La3Rh2In3 (C2/m), (010) surface, film thickness 4.8 Å by hybrid DFT (HSE06) -> electron work function 3.1 eV
MnSbTe, neutral Mn vacancy in a sheet, 36-atom cell by DFT (PBEsol) (remark: doubtful) -> electron work function 4.4 eV